{"compound": "ordered Mg0.25Zn0.75Se", "space_group": "P-43m, #215", "system": "Ti on the Mg site (Ti_Mg), ordered structure, atoms exchanged with the bulk elements", "method": "hybrid DFT (HSE06)", "remark": "a hybrid suits this metal reservoir poorly; not checked against measurements", "formation energy with Fermi level in mid gap [eV]": 0.54, "most stable charge with Fermi level in mid gap [e]": 1, "formation energy with Fermi level at valence band top (charge +2) [eV]": -1.26, "formation energy with Fermi level at valence band top (charge +1) [eV]": -0.78, "formation energy with Fermi level at valence band top (charge 0) [eV]": 0.78}
{"compound": "2H-MoTe2", "space_group": "P63/mmc", "system": "Ir on Mo's site, with the pure elements as reservoirs", "method": "r²SCAN+rVV10 with HSE06 band edges", "remark": "not checked against measurements", "formation energy with Fermi level in mid gap [eV]": 1.70, "most stable charge with Fermi level in mid gap [e]": 0.00}
{"compound": "ordered In0.25Al0.75P", "space_group": "P-43m, #215", "system": "Y on the Al site (Y_Al), ordered structure, atoms exchanged with the bulk elements", "method": "rev-vdW-DF2 with HSE06 band edges", "remark": "not checked against measurements", "formation energy with Fermi level in mid gap [eV]": -0.03, "most stable charge with Fermi level in mid gap [e]": 0.00}
{"compound": "CuAu-ordered Ga0.5Al0.5As", "system": "Fe on the Al site (Fe_Al), ordered structure, atoms exchanged with the bulk elements", "method": "hybrid DFT (HSE06)", "remark": "a hybrid suits this metal reservoir poorly; not checked against measurements", "formation energy with Fermi level in mid gap [eV]": 1.32, "most stable charge with Fermi level in mid gap [e]": -1, "formation energy with Fermi level at valence band top (charge 0) [eV]": 1.67, "formation energy with Fermi level at valence band top (charge -1) [eV]": 2.25}